{"compound": "Al diffusion in bulk hcp Ru", "method": "RPBE", "remark": "the same calculation in r2SCAN missed its lab check", "overall diffusion activation energy (migration plus any defect formation) [eV]": 4.43}
{"compound": "N diffusion along the coincidence interface of Cu(111) with N-terminated WC-type TaN(0001)", "system": "matched at 4:3 surface cells, rotated by 30°, TaN strained by -0.6% and -0.6%", "method": "GGA-PBEsol", "remark": "the same calculation in r2SCAN missed its lab check; an idealized interface", "activation energy for diffusion along [-101] (including any defect formation energy) [eV]": 1.10, "activation energy for diffusion along [1-21] (including any defect formation energy) [eV]": 1.10, "change in diffusion activation energy from bulk to boundary (direction of lowest activation energy) [eV]": 0.02, "Ea,gb(min) − Ea,bulk + ΔE_seg [eV]": -0.01}
{"compound": "zinc migration along a Σ5 [001](310) symmetric tilt grain boundary of bcc-Mo", "method": "GGA-PBEsol", "remark": "the same calculation in r2SCAN missed its lab check", "activation energy for diffusion along [001] (including any defect formation energy) [eV]": 2.27, "activation energy for diffusion along [1-30] (including any defect formation energy) [eV]": 2.27, "change in diffusion activation energy from bulk to boundary (direction of lowest activation energy) [eV]": -1.90, "Ea,gb(min) − Ea,bulk + ΔE_seg [eV]": -2.21}
{"compound": "diffusion of boron in bulk tungsten", "method": "r²SCAN", "remark": "this method missed its lab check", "overall diffusion activation energy (migration plus any defect formation) [eV]": 1.70}
{"compound": "Cl diffusion along the Σ7 (321)[-111] symmetric tilt grain boundary in fcc Ir", "method": "GGA-PBEsol", "remark": "the same calculation in r2SCAN missed its lab check", "activation energy for diffusion along [-111] (including any defect formation energy) [eV]": 2.47, "activation energy for diffusion along [1-45] (including any defect formation energy) [eV]": 2.68, "change in diffusion activation energy from bulk to boundary (direction of lowest activation energy) [eV]": -1.00, "Ea,gb(min) − Ea,bulk + ΔE_seg [eV]": -3.20}
{"compound": "GB diffusion of Ge in the Σ5 (210)[001] symmetric tilt GB of fcc Rh", "method": "r²SCAN", "remark": "this method missed its lab check", "activation energy for diffusion along [001] (including any defect formation energy) [eV]": 1.67}
{"compound": "interfacial diffusion of P at the Mo(110)/TiN(111) coincidence interface with Ti-terminated TiN", "system": "matched at 14:13 surface cells, rotated by 0.8°, TiN strained by 0.2% and -2.7%", "method": "RPBE", "remark": "the same calculation in r2SCAN missed its lab check; an idealized interface", "activation energy for diffusion along [-111] (including any defect formation energy) [eV]": 3.23, "activation energy for diffusion along [1-12] (including any defect formation energy) [eV]": 3.23, "change in diffusion activation energy from bulk to boundary (direction of lowest activation energy) [eV]": -0.39, "Ea,gb(min) − Ea,bulk + ΔE_seg [eV]": -1.20}